Relaxed structures from a DFT study of Be on Si's site next to Be on Si's site in SiC (P63mc)

They can include metastable forms and reference structures, such as a clean host or a free molecule. Learned potentials proposed many of the starting structures, and made any amorphous part.

A periodic cell (Be2C200Si198, charge -1, net moment 1 μB), relaxed in HSEsol:
400
Lattice="15.3109 0 0 -7.6554 13.2596 0 0 0 20.0429" pbc="T T T"
Si 3.062 -0.001 -0.002
Si 6.124 0 0.001
Si 9.187 0 0.001
Si 12.248 0 -0.001
Si 4.593 2.652 0
Si 7.656 2.652 0.001
Si 10.717 2.652 0
Si 3.062 5.303 -0.001
Si 6.124 5.303 0.001
Si 9.187 5.303 0.001
Si 12.247 5.304 -0.001
Si -4.594 7.955 0
Si -1.532 7.955 0
Si 1.531 7.956 -0.001
Si 4.593 7.955 0.001
Si 7.655 7.955 0.001
Si -6.125 10.606 -0.001
Si -3.062 10.607 0
Si 0 10.608 0.001
Si 3.062 10.608 0.001
Si 6.124 10.607 -0.001
C 6.125 -0.001 1.88
C 9.187 0 1.879
C 12.249 0 1.878
C -1.532 2.652 1.874
C 1.532 2.651 1.872
C 4.593 2.651 1.878
C 7.655 2.651 1.879
C 10.717 2.652 1.877
C 0 5.303 1.876
C 3.061 5.303 1.878
C 6.124 5.303 1.88
C 9.187 5.303 1.879
C 12.246 5.304 1.874
C -4.594 7.955 1.878
C -1.532 7.955 1.877
C 1.532 7.955 1.879
C 4.593 7.954 1.88
C 7.655 7.954 1.879
C -6.124 10.606 1.878
C -3.062 10.607 1.879
C 0 10.607 1.88
C 3.062 10.607 1.88
C 6.124 10.606 1.879
C -4.593 13.258 1.877
C 7.655 13.255 1.872
Si 0 1.765 2.49
Si 3.061 1.767 2.505
Si 6.124 1.768 2.508
Si 9.188 1.768 2.511
Si 12.246 1.769 2.507
Si -1.536 4.423 2.503
Si 1.53 4.417 2.505
Si 4.592 4.419 2.508
Si 7.656 4.419 2.509
Si 10.719 4.419 2.513
Si -3.063 7.069 2.511
Si -0.001 7.071 2.503
Si 3.061 7.07 2.508
Si 6.124 7.07 2.508
Si 9.187 7.07 2.509
Si -4.593 9.721 2.507
Si -1.531 9.721 2.509
Si 1.531 9.723 2.508
Si 4.593 9.722 2.507
Si 7.656 9.722 2.507
Si -6.124 12.374 2.504
Si -3.062 12.375 2.507
Si 0.001 12.376 2.509
Si 3.062 12.376 2.508
Si 6.124 12.374 2.505
C 0.01 1.755 4.369
C 3.059 1.766 4.386
C 6.123 1.768 4.393
C 9.191 1.769 4.389
C 12.25 1.77 4.389
C -1.537 4.424 4.381
C 1.529 4.414 4.387
C 4.59 4.419 4.392
C 7.655 4.419 4.392
C 10.718 4.419 4.391
C -3.062 7.067 4.388
C 0 7.073 4.387
C 3.061 7.069 4.392
C 6.124 7.07 4.392
C 9.187 7.07 4.392
C -4.592 9.721 4.391
C -1.53 9.721 4.393
C 1.532 9.723 4.393
C 4.593 9.721 4.392
C 7.655 9.721 4.392
C -6.122 12.371 4.388
C -3.062 12.374 4.392
C 0.002 12.375 4.393
C 3.065 12.377 4.393
C 6.125 12.373 4.389
Si 3.061 0.001 5.012
Si 6.125 0 5.013
Si 9.19 0.005 5.017
Si 12.253 0.005 5.013
Si 1.518 2.649 5.022
Si 7.66 2.65 5.013
Si -1.527 2.662 4.979
Si 4.587 2.65 5.013
Si 10.726 2.66 5.044
Si -0.004 5.288 5.005
Si 3.057 5.3 5.014
Si 6.124 5.3 5.013
Si 9.191 5.3 5.016
Si 12.243 5.296 5.048
Si -1.535 7.948 5.017
Si -4.589 7.951 5.013
Si 1.53 7.952 5.014
Si 4.593 7.953 5.013
Si 7.657 7.952 5.013
Si -6.123 10.604 5.011
Si -3.062 10.605 5.012
Si 0 10.607 5.014
Si 3.063 10.609 5.012
Si 6.125 10.605 5.012
Si 7.657 13.254 5.006
C -1.228 2.558 6.801
C 6.124 0 6.891
C 12.254 0.003 6.89
C 1.515 2.629 6.872
C 10.736 2.645 6.888
C 4.579 2.652 6.891
C 7.654 2.651 6.891
C 3.06 5.302 6.892
C 6.123 5.303 6.891
C 9.187 5.302 6.891
C 12.244 5.303 6.891
C -0.003 5.427 6.855
C -1.528 7.955 6.894
C 1.535 7.962 6.892
C 4.593 7.952 6.892
C 7.655 7.952 6.891
C 10.715 7.958 6.891
C -6.122 10.601 6.89
C -3.061 10.606 6.891
C 0.002 10.606 6.893
C 3.064 10.609 6.891
C 6.123 10.601 6.891
C -7.641 13.236 6.884
C -4.594 13.255 6.891
C 1.538 13.257 6.894
Si 1.52 0.891 7.519
Si 4.589 0.884 7.517
Si 7.661 0.884 7.516
Si 10.729 0.915 7.518
Si 13.792 0.867 7.531
Si 3.022 3.536 7.524
Si 6.121 3.536 7.519
Si 9.215 3.529 7.514
Si -1.574 6.153 7.536
Si 1.541 6.183 7.536
Si 4.593 6.182 7.519
Si 7.66 6.181 7.517
Si 10.734 6.174 7.513
Si -3.064 8.834 7.52
Si -0.002 8.835 7.521
Si 3.067 8.841 7.521
Si 6.125 8.834 7.518
Si 9.188 8.833 7.519
Si -4.594 11.489 7.519
Si -1.53 11.491 7.517
Si 1.533 11.496 7.518
Si 4.596 11.495 7.519
Si 7.657 11.476 7.52
Be -0.021 3.467 7.642
Be 11.994 3.703 7.641
C 1.528 0.888 9.403
C 4.592 0.884 9.402
C 7.655 0.884 9.402
C 10.718 0.884 9.405
C 13.781 0.889 9.401
C 3.059 3.538 9.404
C 6.123 3.535 9.403
C 9.188 3.535 9.402
C 12.241 3.544 9.404
C 0.004 3.555 9.42
C -1.535 6.192 9.413
C 1.534 6.193 9.411
C 4.593 6.187 9.404
C 7.655 6.187 9.403
C 10.717 6.19 9.403
C -3.064 8.842 9.404
C 0 8.841 9.406
C 3.064 8.842 9.405
C 6.124 8.839 9.404
C 9.186 8.84 9.404
C -4.595 11.493 9.403
C -1.532 11.493 9.403
C 1.531 11.492 9.404
C 4.595 11.494 9.404
C 7.655 11.492 9.404
Si -0.002 0.009 10.019
Si 3.057 0.006 10.019
Si 6.124 0.002 10.019
Si 9.191 0.005 10.019
Si 12.249 0.009 10.018
Si -1.542 2.69 9.976
Si 1.506 2.672 10.009
Si 4.588 2.654 10.018
Si 7.661 2.654 10.017
Si 10.744 2.663 10.008
Si -0.005 5.29 10.013
Si 3.059 5.303 10.024
Si 6.125 5.303 10.02
Si 9.193 5.301 10.016
Si 12.25 5.28 10.012
Si -1.533 7.951 10.022
Si 1.53 7.957 10.024
Si 4.593 7.955 10.022
Si 7.656 7.954 10.02
Si 10.718 7.95 10.02
Si -6.125 10.608 10.021
Si -3.063 10.608 10.02
Si 0 10.608 10.021
Si 3.063 10.611 10.021
Si 6.124 10.609 10.021
C -0.001 0.002 11.9
C 3.062 0.001 11.901
C 6.124 0.001 11.901
C 9.186 0.001 11.901
C 12.249 0.002 11.9
C -1.532 2.653 11.891
C 1.534 2.652 11.902
C 4.592 2.653 11.9
C 7.655 2.652 11.9
C 10.713 2.651 11.903
C -3.063 5.311 11.906
C 0 5.314 11.906
C 3.062 5.305 11.904
C 6.124 5.304 11.902
C 9.186 5.304 11.901
C -4.594 7.958 11.902
C -1.532 7.96 11.904
C 1.531 7.96 11.904
C 4.593 7.957 11.902
C 7.655 7.956 11.902
C -6.125 10.609 11.902
C -3.063 10.61 11.902
C 0 10.61 11.902
C 3.063 10.61 11.902
C 6.124 10.609 11.902
Si -0.005 1.776 12.518
Si 3.059 1.771 12.524
Si 6.124 1.77 12.524
Si 9.189 1.771 12.525
Si 12.251 1.776 12.518
Si -1.532 4.419 12.518
Si 1.526 4.421 12.523
Si 4.592 4.42 12.526
Si 7.657 4.42 12.524
Si 10.721 4.419 12.522
Si -3.062 7.071 12.526
Si -0.002 7.073 12.528
Si 3.061 7.072 12.527
Si 6.125 7.072 12.526
Si 9.188 7.071 12.525
Si -4.594 9.724 12.526
Si -1.532 9.725 12.527
Si 1.531 9.726 12.527
Si 4.593 9.725 12.526
Si 7.655 9.724 12.526
Si -6.126 12.379 12.525
Si -3.063 12.378 12.525
Si 0 12.378 12.526
Si 3.063 12.38 12.525
Si 6.124 12.379 12.524
C 0 1.769 14.41
C 3.063 1.768 14.413
C 6.124 1.769 14.412
C 9.185 1.768 14.414
C 12.248 1.769 14.411
C -1.531 4.421 14.411
C 1.531 4.421 14.413
C 4.593 4.42 14.413
C 7.655 4.42 14.413
C 10.717 4.421 14.413
C -3.062 7.075 14.415
C 0 7.076 14.416
C 3.062 7.073 14.414
C 6.124 7.072 14.413
C 9.186 7.073 14.413
C -4.594 9.725 14.413
C -1.531 9.726 14.414
C 1.531 9.726 14.414
C 4.593 9.724 14.413
C 7.655 9.724 14.413
C -6.125 12.377 14.412
C -3.063 12.377 14.412
C -0.001 12.377 14.413
C 3.062 12.377 14.413
C 6.124 12.376 14.412
Si -0.001 0.003 15.028
Si 3.062 0.001 15.029
Si 6.124 0.001 15.03
Si 9.186 0.002 15.03
Si 12.248 0.003 15.028
Si -1.532 2.653 15.026
Si 1.53 2.653 15.027
Si 4.593 2.652 15.03
Si 7.655 2.652 15.03
Si 10.718 2.653 15.028
Si -3.062 5.304 15.027
Si -0.002 5.305 15.028
Si 3.061 5.304 15.03
Si 6.124 5.304 15.03
Si 9.187 5.304 15.029
Si -4.593 7.957 15.03
Si -1.532 7.958 15.031
Si 1.53 7.957 15.031
Si 4.593 7.956 15.031
Si 7.656 7.956 15.03
Si -6.124 10.609 15.03
Si -3.063 10.609 15.03
Si -0.001 10.609 15.031
Si 3.062 10.61 15.031
Si 6.124 10.609 15.03
C 0 0 16.91
C 3.062 0 16.911
C 6.124 0 16.911
C 9.186 0 16.911
C 12.248 0 16.91
C -1.532 2.652 16.909
C 1.531 2.652 16.909
C 4.593 2.652 16.911
C 7.655 2.652 16.911
C 10.717 2.652 16.91
C -3.063 5.305 16.91
C 0 5.305 16.91
C 3.062 5.305 16.911
C 6.124 5.304 16.911
C 9.186 5.304 16.911
C -4.594 7.957 16.911
C -1.531 7.957 16.912
C 1.531 7.957 16.912
C 4.593 7.956 16.912
C 7.655 7.956 16.911
C -6.125 10.608 16.911
C -3.063 10.608 16.911
C 0 10.608 16.912
C 3.062 10.608 16.912
C 6.124 10.608 16.911
Si 1.531 0.884 17.535
Si 4.593 0.884 17.537
Si 7.655 0.884 17.538
Si 10.717 0.885 17.537
Si 13.779 0.885 17.535
Si -0.001 3.536 17.534
Si 3.062 3.536 17.536
Si 6.124 3.536 17.538
Si 9.186 3.536 17.537
Si 12.248 3.536 17.535
Si -1.532 6.188 17.536
Si 1.53 6.188 17.537
Si 4.593 6.188 17.538
Si 7.655 6.188 17.538
Si 10.717 6.188 17.537
Si -3.063 8.84 17.538
Si 0 8.84 17.538
Si 3.062 8.84 17.538
Si 6.124 8.84 17.538
Si 9.186 8.84 17.537
Si -4.594 11.492 17.537
Si -1.531 11.492 17.538
Si 1.531 11.492 17.538
Si 4.593 11.493 17.537
Si 7.655 11.492 17.536
C 1.531 0.883 19.42
C 4.593 0.884 19.423
C 7.655 0.884 19.423
C 10.717 0.884 19.422
C 13.779 0.884 19.421
C -0.001 3.536 19.42
C 3.063 3.536 19.421
C 6.124 3.536 19.423
C 9.186 3.536 19.423
C 12.248 3.536 19.42
C -1.532 6.188 19.422
C 1.531 6.188 19.422
C 4.593 6.188 19.423
C 7.655 6.187 19.423
C 10.716 6.188 19.422
C -3.063 8.84 19.423
C 0 8.84 19.424
C 3.062 8.84 19.424
C 6.124 8.839 19.423
C 9.186 8.839 19.423
C -4.594 11.491 19.423
C -1.531 11.492 19.424
C 1.531 11.491 19.424
C 4.593 11.491 19.423
C 7.655 11.49 19.421
Si -1.533 2.652 20.039
Si 1.531 2.652 20.038
Si -0.001 5.304 20.04
Si 7.655 13.258 20.038

A periodic cell (Be2C200Si198, charge -2), relaxed in HSEsol:
400
Lattice="15.3109 0 0 -7.6554 13.2596 0 0 0 20.0429" pbc="T T T"
Si 0.002 0.001 0.002
Si 3.064 0 0
Si 6.124 0 0.002
Si 9.186 0 0.003
Si 12.249 0.001 0.003
Si -1.532 2.653 0.001
Si 7.655 2.652 0.002
Si 10.717 2.652 0.002
Si -3.063 5.305 0.002
Si -0.002 5.306 0
Si 3.062 5.304 -0.001
Si 6.125 5.304 0
Si 9.186 5.305 0.002
Si -4.593 7.958 0.004
Si -1.532 7.958 0.002
Si 1.53 7.957 0.002
Si 4.594 7.956 0.002
Si 7.656 7.957 0.003
Si -6.123 10.61 0.004
Si -3.062 10.609 0.004
Si -0.001 10.609 0.003
Si 3.062 10.609 0.003
Si 6.126 10.609 0.003
C 0.002 0.002 1.88
C 3.065 0.002 1.874
C 6.126 0 1.876
C 9.188 0.001 1.878
C 12.25 0.001 1.88
C -1.533 2.654 1.879
C 1.525 2.657 1.868
C 4.595 2.654 1.869
C 7.654 2.652 1.879
C 10.716 2.653 1.88
C -3.064 5.306 1.88
C -0.002 5.307 1.877
C 3.061 5.306 1.875
C 6.125 5.305 1.877
C 9.185 5.305 1.88
C -4.594 7.959 1.88
C -1.532 7.958 1.879
C 1.531 7.957 1.879
C 4.594 7.957 1.88
C 7.656 7.958 1.88
C -6.122 10.611 1.88
C -3.062 10.61 1.877
C 0.001 10.609 1.877
C 3.063 10.608 1.88
C 6.126 10.609 1.88
Si 0 1.77 2.507
Si 3.059 1.774 2.489
Si 6.122 1.764 2.514
Si 9.184 1.767 2.511
Si 12.247 1.769 2.509
Si -1.533 4.422 2.509
Si 1.529 4.423 2.505
Si 4.593 4.42 2.505
Si 7.654 4.418 2.51
Si 10.716 4.421 2.51
Si -3.063 7.076 2.511
Si -0.002 7.076 2.509
Si 3.062 7.073 2.509
Si 6.126 7.072 2.511
Si 9.187 7.074 2.512
Si -4.591 9.729 2.519
Si -1.532 9.728 2.515
Si 1.53 9.726 2.511
Si 4.596 9.725 2.511
Si 7.66 9.727 2.515
Si -6.119 12.378 2.516
Si -3.058 12.376 2.518
Si -0.001 12.376 2.515
Si 3.062 12.377 2.511
Si 6.128 12.377 2.512
C -0.003 1.772 4.389
C 3.052 1.792 4.356
C 6.118 1.765 4.39
C 9.183 1.767 4.392
C 12.246 1.769 4.392
C -1.534 4.423 4.392
C 1.526 4.427 4.387
C 4.59 4.42 4.383
C 7.654 4.417 4.392
C 10.716 4.42 4.393
C -3.063 7.074 4.393
C -0.002 7.076 4.391
C 3.062 7.073 4.392
C 6.126 7.07 4.393
C 9.187 7.072 4.393
C -4.591 9.727 4.394
C -1.533 9.73 4.39
C 1.532 9.725 4.392
C 4.598 9.725 4.394
C 7.663 9.729 4.392
C -6.114 12.384 4.397
C -3.058 12.378 4.39
C 0 12.377 4.388
C 3.066 12.376 4.393
C 6.131 12.379 4.394
Si 0.013 0.003 5.019
Si 3.084 0.023 5.001
Si 12.252 -0.001 5.015
Si 4.581 2.639 5.015
Si 7.644 2.645 5.017
Si -1.534 2.654 5.014
Si 1.528 2.659 5.008
Si 10.712 2.651 5.014
Si -3.065 5.309 5.014
Si -0.003 5.31 5.012
Si 3.062 5.302 5.014
Si 6.119 5.297 5.014
Si 9.182 5.304 5.014
Si -4.593 7.966 5.019
Si -1.533 7.968 5.016
Si 1.531 7.959 5.014
Si 4.596 7.956 5.014
Si 7.658 7.962 5.015
Si -0.005 10.613 5.023
Si 3.064 10.608 5.015
Si 6.134 10.609 5.019
Si 1.526 13.255 5.019
Si 6.118 -0.001 5.063
Si -6.107 10.618 5.05
Si -3.07 10.618 5.056
C 3.14 0.341 6.821
C 0.01 0.007 6.894
C 9.2 -0.001 6.894
C 12.256 0.002 6.892
C 7.649 2.639 6.892
C 1.502 2.684 6.884
C 4.537 2.654 6.858
C 10.711 2.651 6.892
C 13.769 2.655 6.892
C -0.009 5.313 6.89
C 3.053 5.304 6.891
C 6.113 5.28 6.891
C 9.183 5.3 6.892
C 12.243 5.305 6.892
C -4.592 7.959 6.893
C -1.53 7.954 6.892
C 1.532 7.955 6.891
C 4.596 7.952 6.892
C 7.655 7.952 6.892
C -6.116 10.628 6.893
C -3.053 10.61 6.895
C 0.005 10.604 6.896
C 3.067 10.607 6.893
C 6.13 10.614 6.896
C -1.506 13.244 6.894
Si 1.534 0.911 7.53
Si 7.628 0.855 7.512
Si 10.718 0.88 7.517
Si 13.787 0.883 7.519
Si -0.018 3.548 7.519
Si 3.052 3.518 7.517
Si 6.094 3.476 7.519
Si 9.172 3.528 7.516
Si 12.239 3.538 7.517
Si -1.539 6.197 7.517
Si 1.527 6.189 7.517
Si 4.589 6.178 7.515
Si 7.649 6.178 7.517
Si 10.712 6.196 7.516
Si -0.003 8.847 7.515
Si 3.063 8.839 7.515
Si 6.129 8.844 7.515
Si -3.061 8.874 7.511
Si 9.196 8.872 7.513
Si -1.562 11.51 7.512
Si 1.527 11.49 7.514
Si 4.6 11.491 7.517
Si 7.694 11.489 7.518
Be 4.657 0.755 7.6
Be -4.563 11.217 7.636
C 1.53 0.885 9.405
C 4.602 0.876 9.427
C 7.659 0.878 9.404
C 10.719 0.882 9.404
C 13.78 0.884 9.405
C -0.004 3.538 9.404
C 3.059 3.531 9.402
C 6.117 3.525 9.401
C 9.182 3.533 9.403
C 12.245 3.536 9.404
C -1.534 6.188 9.404
C 1.53 6.186 9.404
C 4.591 6.184 9.402
C 7.651 6.184 9.402
C 10.714 6.188 9.403
C -3.061 8.84 9.403
C 0.001 8.838 9.404
C 3.063 8.838 9.403
C 6.124 8.839 9.402
C 9.185 8.842 9.403
C -4.591 11.484 9.409
C -1.528 11.489 9.407
C 1.533 11.489 9.404
C 4.595 11.491 9.404
C 7.656 11.493 9.406
Si 6.1 0.007 10.003
Si 9.18 -0.001 10.016
Si 12.25 -0.001 10.018
Si 1.534 2.645 10.017
Si 4.588 2.604 10.002
Si 7.647 2.639 10.013
Si 10.713 2.65 10.018
Si 13.778 2.651 10.019
Si -0.003 5.304 10.019
Si 3.061 5.293 10.016
Si 6.12 5.29 10.013
Si 9.183 5.302 10.017
Si 12.245 5.306 10.018
Si -4.593 7.965 10.013
Si -1.537 7.962 10.016
Si 1.528 7.956 10.018
Si 4.595 7.953 10.017
Si 7.66 7.958 10.014
Si -6.097 10.627 10.006
Si -3.078 10.628 10.002
Si -0.01 10.613 10.014
Si 3.061 10.608 10.017
Si 6.132 10.61 10.017
Si -4.561 13.241 9.973
Si -7.647 13.257 10.017
C -0.001 -0.001 11.902
C 7.654 2.65 11.9
C 1.529 2.652 11.902
C 4.591 2.655 11.903
C 10.716 2.651 11.901
C 13.778 2.652 11.902
C -0.001 5.304 11.902
C 3.061 5.303 11.9
C 6.122 5.301 11.898
C 9.185 5.303 11.901
C 12.247 5.304 11.901
C -4.594 7.956 11.9
C -1.53 7.955 11.902
C 1.532 7.954 11.901
C 4.593 7.954 11.9
C 7.654 7.954 11.9
C -3.057 10.604 11.904
C 0.003 10.605 11.902
C 3.063 10.606 11.901
C 6.124 10.606 11.901
C 9.181 10.604 11.905
C -4.599 13.257 11.896
C -1.524 13.254 11.907
C 1.533 13.257 11.902
C 4.594 13.258 11.902
Si 0.002 1.765 12.523
Si 3.065 1.758 12.516
Si 6.118 1.761 12.518
Si 9.182 1.765 12.522
Si 12.247 1.767 12.524
Si -1.532 4.42 12.524
Si 1.531 4.417 12.523
Si 4.592 4.412 12.522
Si 7.653 4.416 12.521
Si 10.716 4.419 12.524
Si -3.063 7.075 12.523
Si -0.001 7.073 12.524
Si 3.062 7.069 12.523
Si 6.125 7.068 12.521
Si 9.187 7.073 12.522
Si -4.592 9.73 12.519
Si -1.533 9.727 12.523
Si 1.53 9.724 12.524
Si 4.595 9.723 12.523
Si 7.659 9.724 12.523
Si -6.117 12.374 12.519
Si -3.065 12.377 12.514
Si -0.003 12.375 12.524
Si 3.061 12.375 12.524
Si 6.127 12.374 12.523
C -0.001 1.767 14.413
C 3.061 1.768 14.412
C 6.124 1.768 14.412
C 9.186 1.767 14.412
C 12.248 1.767 14.413
C -1.532 4.42 14.413
C 1.53 4.42 14.412
C 4.593 4.421 14.413
C 7.655 4.419 14.411
C 10.717 4.419 14.412
C -3.062 7.072 14.412
C 0 7.071 14.413
C 3.062 7.071 14.412
C 6.124 7.071 14.411
C 9.186 7.071 14.412
C -4.594 9.723 14.413
C -1.529 9.722 14.415
C 1.532 9.723 14.413
C 4.593 9.722 14.413
C 7.653 9.722 14.414
C -6.126 12.374 14.414
C -3.063 12.375 14.412
C 0.003 12.373 14.416
C 3.063 12.374 14.413
C 6.124 12.374 14.413
Si 3.062 -0.001 15.025
Si -1.531 2.651 15.029
Si 1.532 2.65 15.027
Si 4.592 2.65 15.026
Si 7.653 2.65 15.027
Si 10.716 2.651 15.029
Si -3.063 5.305 15.029
Si 0 5.304 15.029
Si 3.062 5.303 15.028
Si 6.123 5.303 15.028
Si 9.185 5.304 15.028
Si -4.594 7.957 15.028
Si -1.531 7.957 15.029
Si 1.531 7.956 15.029
Si 4.594 7.955 15.029
Si 7.655 7.955 15.029
Si -6.125 10.608 15.027
Si -3.062 10.609 15.026
Si 0 10.607 15.03
Si 3.062 10.607 15.03
Si 6.125 10.606 15.03
Si -7.654 13.258 15.028
Si -1.532 13.258 15.026
Si 1.53 13.258 15.03
Si 4.594 13.258 15.03
C -0.001 0 16.911
C 3.062 0 16.909
C 6.125 0 16.909
C 9.187 0 16.912
C 12.249 0 16.911
C -1.532 2.652 16.91
C 1.53 2.652 16.91
C 4.593 2.652 16.909
C 7.656 2.652 16.91
C 10.717 2.652 16.911
C -3.063 5.304 16.911
C -0.001 5.304 16.91
C 3.062 5.304 16.91
C 6.125 5.304 16.91
C 9.186 5.304 16.911
C -4.594 7.956 16.911
C -1.531 7.956 16.911
C 1.531 7.956 16.911
C 4.593 7.956 16.911
C 7.655 7.955 16.911
C -6.125 10.607 16.911
C -3.062 10.607 16.91
C 0.001 10.607 16.912
C 3.063 10.608 16.911
C 6.124 10.608 16.912
Si 1.532 0.883 17.536
Si 4.593 0.883 17.535
Si 7.655 0.884 17.537
Si 10.718 0.884 17.538
Si 13.78 0.884 17.538
Si -0.001 3.536 17.535
Si 3.062 3.536 17.535
Si 6.124 3.535 17.535
Si 9.186 3.536 17.538
Si 12.248 3.536 17.538
Si -1.532 6.189 17.537
Si 1.531 6.188 17.537
Si 4.593 6.188 17.537
Si 7.655 6.188 17.538
Si 10.717 6.189 17.538
Si -3.063 8.841 17.538
Si -0.001 8.84 17.538
Si 3.062 8.84 17.538
Si 6.125 8.84 17.538
Si 9.187 8.841 17.538
Si -4.593 11.492 17.536
Si -1.532 11.492 17.537
Si 1.531 11.492 17.538
Si 4.594 11.492 17.539
Si 7.656 11.492 17.538
C 1.531 0.885 19.421
C 4.594 0.884 19.42
C 7.656 0.884 19.422
C 10.718 0.885 19.424
C 13.78 0.885 19.424
C -0.003 3.538 19.419
C 3.062 3.537 19.42
C 6.126 3.537 19.42
C 9.186 3.537 19.423
C 12.247 3.537 19.423
C -1.533 6.189 19.422
C 1.53 6.189 19.422
C 4.593 6.189 19.422
C 7.656 6.189 19.423
C 10.717 6.189 19.424
C -3.063 8.841 19.423
C 0 8.84 19.423
C 3.062 8.84 19.423
C 6.125 8.841 19.424
C 9.186 8.841 19.424
C -4.593 11.492 19.421
C -1.531 11.492 19.422
C 1.532 11.492 19.423
C 4.594 11.492 19.424
C 7.656 11.493 19.423
Si 1.529 2.654 20.038
Si 4.595 2.652 20.039
